Calculated properties

formula	symmetry	case	functional	frequency of the lowest Γ-point optical mode (negative values denote imaginary frequencies) [cm⁻¹]
MgCl2 (magnesium chloride)	-	two-dimensional structure, fixed MgBr2 cell	PET-OMat-S+D3(BJ) (machine-learned potential)	144.9
zinc-blende GaAs	F-43m	+1.5% biaxial strain in the (110) plane	DFT (LDA)	261.1